{"compound": "Ag2 Bi1 Li4 Pb1", "space_group": "#160", "method": "PET-OMAD-S (machine-learned potential)", "bulk modulus [GPa]": 44}
{"compound": "LaY3O4I4", "space_group": "I4mm", "method": "PBE+D3(BJ)", "bulk modulus [GPa]": 35}